DFT results

DFT (r2SCAN) gives the yttrium aluminum germanide Y$_4$AlGe$_4$ (C2/m, monoclinic) a Ge 4p orbital occupancy per atom of 3.0 and an occupied Ge 4p band centre relative to E$_F$ of -2.74 eV.